InGaZnO4 quenched into the amorphous state at 270 K ps⁻¹, O atom (neighbours Ga at 1.86 Å (which has 4 O), Zn at 2.05 Å (4 O), In at 2.18 Å (6 O), In at 2.36 Å (6 O); 2.58 Å from the defect) at an O vacancy (charge 0; the missing O was bonded to 1 In, 2 Ga and 1 Zn; nearest metals In at 1.2 Å, Ga at 1.7 Å, Ga at 2.3 Å, Zn at 2.6 Å and In at 3.6 Å) by LAK on r²SCAN geometries (remark: such values missed their lab check; a learned potential made the glass) → NQCC C_Q for ¹⁷O 1.79 MHz, EFG asymmetry parameter η 0.59